DFT results

1. one O atom on free-standing monolayer h-BN with a four-atom hole (one N and its three neighbours): r2SCAN+rVV10 (remark: barely checked against measurements; bonds of the sheet break open) deepest-site energy referenced to half the gas-phase O2 energy, negative if favorable -2.52 eV, energy of the deepest site relative to adsorption on the pristine sheet -3.78 eV
2. amorphous multicomponent oxide with In, Ga and Zn cations in a mole ratio of 1:3:2, O atom (neighbours Ga at 1.89 Å (which has 5 O), Zn at 1.99 Å (4 O), Zn at 1.99 Å (4 O), Zn at 2.00 Å (4 O)), pristine, quenched model 8: LAK ΔSCF on r2SCAN geometries (remark: not checked against measurements; a learned potential made the glass) O 1s BE shift vs. mean O BE of the defect-free film -0.24 eV